Formula	Symmetry	Method	Cell volume per atom [Å^3/atom]
trigonal Tl2RhF6	P-3m1	DFT-r2SCAN	16